Computed values

Calculations on the aqueous half-reaction [Co(NO3)(H2O)5]²⁺ + e⁻ ⇌ [Co(NO3)(H2O)5]⁺ (ligand, in any protonation state: nitrate) with LC-ωPBE-D3(BJ)/SMD//B3LYP-D4 with no outer waters and a literature proton hydration energy (remark: the same calculation in ωB97M-V/SMD missed its lab check; the method's mean absolute error on like measurements is 0.44 V) yield a standard reduction potential E° versus the standard hydrogen electrode of 2.54 V.
Calculations on a S atom occupying an O lattice site (S_O) in quartz (SiO2) (P3221, no. 154) (in the growth that favours it most, with chemical potentials relative to the elements of -1.14 eV for S and -4.53 eV for O) with r²SCAN with HSE06 band edges (remark: an unsure finite-size correction; not checked against measurements) yield a defect formation energy at the valence band maximum (q = +2) of -0.50 eV.